Calculated properties

DD-RSH-CAM run on Aurivillius-phase calcium bismuth tantalate (space group Cmc2_1), Ta vacancy (V_Ta) finished: transition level above valence band (+3/+2) = 0.44 eV, transition level below conduction band (+3/+2) = 4.56 eV, transition level above valence band (0/-1) = 1.60 eV, transition level below conduction band (0/-1) = 3.40 eV, transition level above valence band (-1/-2) = 2.31 eV, transition level below conduction band (-1/-2) = 2.69 eV
HSE06 run on KAgHfTe2Se (space group P2_1/m), N-for-Se substitution (N_Se) finished: transition level above valence band (0/-1) = 0.03 eV, transition level below conduction band (0/-1) = 0.59 eV
HSE06 run on beta-silicon nitride (space group P6_3/m), Si–vacancy defect pair (Si_N–V_N) finished: transition level above valence band (+3/+2) = 0.10 eV, transition level below conduction band (+3/+2) = 5.68 eV, transition level above valence band (+2/+1) = 1.73 eV, transition level below conduction band (+2/+1) = 4.05 eV, transition level above valence band (+1/0) = 1.84 eV, transition level below conduction band (+1/0) = 3.93 eV
HSE06 run on 24R-silicon carbide, native C interstitial (C_i) finished: transition level above valence band (+2/+1) = 0.89 eV, transition level below conduction band (+2/+1) = 1.72 eV
r2SCAN with HSE06 band edges run on HP2-silicon disulfide, native S interstitial (S_i) finished: transition level above valence band (+1/0) = 0.67 eV, transition level below conduction band (+1/0) = 3.19 eV, transition level above valence band (0/-2) = 3.48 eV, transition level below conduction band (0/-2) = 0.38 eV
r²SCAN run on argutite (germanium dioxide), Si–vacancy defect pair (Si_Ge–V_Ge) (remark: Si_Ge–v_Ge can rearrange into a lower defect) finished: transition level above valence band (-2/-3) = 0.95 eV
r2SCAN with HSE06 band edges run on perovskite CaZrS3 (space group Pnma), N on S's site, site 4c at 0.46 0.25 0.63 finished: transition level above valence band (+3/-1) = 0.43 eV, transition level below conduction band (+3/-1) = 1.60 eV
r2SCAN with HSE06 band edges run on Dion–Jacobson CsBa2Ta3O10, H interstitial defect (H_i) finished: transition level above valence band (+1/0) = 3.37 eV, transition level below conduction band (+1/0) = 0.01 eV
HSE06 run on ilmenite-type LiNbO3 (space group R-3), Li on Nb's site finished: transition level above valence band (+4/+3) = 0.62 eV, transition level below conduction band (+4/+3) = 4.87 eV, transition level above valence band (+3/+2) = 1.10 eV, transition level below conduction band (+3/+2) = 4.39 eV, transition level above valence band (+2/+1) = 1.56 eV, transition level below conduction band (+2/+1) = 3.93 eV
r2SCAN+rVV10 with HSE06 band edges run on rock-salt barium telluride (space group Fm-3m), Li interstitial defect (Li_i) finished: transition level above valence band (+1/0) = 2.26 eV, transition level below conduction band (+1/0) = 0.04 eV
HSE06 run on diamond cubic silicon (space group Fd-3m), Ga–Cr defect pair (Ga_Si–Cr_i) finished: transition level above valence band (+1/0) = 0.26 eV, transition level below conduction band (+1/0) = 0.88 eV
r2SCAN+rVV10 with HSE06 band edges run on Cs3Al2Sb3 (space group P21/m), C on Sb's site, site 2e at 0.32 0.25 0.46 (remark: further charges may be stable) finished: transition level above valence band (+1/-1) = 0.45 eV, transition level below conduction band (+1/-1) = 0.81 eV